First-principles data

Q: What does HISS give for Ge on Si's site near the interface of pseudomorphic Si0.5Ge0.5 on Si(001) (d = 0.7 Å into Si from interface 1, site coordinated by 1 Ge and 3 Si atoms) (remark: one site in one model; shallow levels aren't counted)?
A: The sole stable charge state within the Si$_{0.5}$Ge$_{0.5}$ band gap is 0.00 e.

Task: estimate the r2SCAN result for an interstitial H defect in the near-interface region of a HfO$_{2}$/SiO$_{2}$/Si$_{0.5}$Ge$_{0.5}$(001) stack with the Si$_{0.5}$Ge$_{0.5}$ strained to match Si (a-SiO$_{2}$, 1.3 Å from interface 1 = upper Si$_{0.5}$Ge$_{0.5}$(001) surface in contact with SiO$_{2}$, 1-fold Si-bonded in the +1 state, 1-fold in the -1 state) (remark: one site in one model; shallow levels aren't counted).
Answer: sole stable charge state within the Si$_{0.5}$Ge$_{0.5}$ band gap -1 e

Q: What does r2SCAN give for a Si dangling bond (backed by two Si and one Ge) with added OH near the interface of SiO2 on Si0.5Ge0.5(001) strained to Si (depth in Si$_{0.5}$Ge$_{0.5}$ = 0.8 Å, relative to interface 2) (remark: one site in one model; shallow levels aren't counted; a lower structure may be missing; its depth differs with its charge)?
A: The sole stable charge state within the Si$_{0.5}$Ge$_{0.5}$ band gap is 0.00 e.